We ran PBEsol on the (11-20) surface of NaLiCl2 in R-3m (5.6 Å film) and found that its surface energy per unit area is 0.35 J/m^2.

When the Mg5ZnO6 (010) surface in Cmmm (6.3 Å film) is calculated with PBEsol, the surface energy per unit area is 1.00 J/m^2.

When the CoNiAl2 (110) surface in P4/mmm (8.0 Å film) is calculated with MEAM (force field), the surface energy per unit area is 1.50 J/m^2.

When the Cd2PI (11-20) surface in P3m1 (8.7 Å film) is calculated with revTPSS (remark: doubtful: it includes the strain energy of another functional's geometry), the surface energy per unit area is 0.18 J/m^2.

We ran LDA on the SnBi (100) surface in I-4m2 (18.6 Å film) and found that its surface energy per unit area is 0.42 J/m^2.

When the hcp Co (0001) surface (14.1 Å film) is calculated with PBE, the surface energy per unit area is 2.13 J/m^2. Experimentally, Co (β (HCP), P63/mmc) has a mean surface energy of 2.1 J/m².

When the ZnSiO3 (100) surface in C2/m (17.8 Å film) is calculated with LDA, the surface energy per unit area is 2.04 J/m^2.

When the TiCoNi2Al2 (010) surface in Amm2 (6.1 Å film) is calculated with PBEsol (remark: doubtful: the cell's symmetry or starting geometry may have kept it from a lower structure), the surface energy per unit area is 2.03 J/m^2.